Simulation summary

α-In2Se3-type monolayer AlInS3 (S-Al-S-In-S, bottom to top), polar form with its fourfold metal at the bottom, uniform polarization reversal at fixed lattice | DFT-r2SCAN (remark: not checked against measurements) | polarization reversal barrier out of the polar state 361.48 meV per 5-atom cell | Eb (reversed → polar) 44.76 meV per 5-atom cell